First-principles data

Crystal, Symmetry, Functional, "Mean ε2 over 800–2500 nm (interband only, no Drude term)"
GaLa2Sn, "Amm2, #38", r2SCAN meta-GGA, 16